Calculated properties

orthorhombic PbGeSi in No. 74 | RPBE | average volume per atom: 30.0 A^3/atom
tetragonal Sn3Si in No. 115, biaxially strained by -4.5% in the (100) plane | PBE+SOC | average volume per atom: 30.7 A^3/atom
monoclinic RuVO4 in No. 14, biaxially strained by -1% in the (001) plane | DFT (PBEsol) | average volume per atom: 9.0 A^3/atom
1T-SnSSe | PET-MAD-S 1.6+D3(BJ) (machine-learned potential) | average volume per atom: 24.4 A^3/atom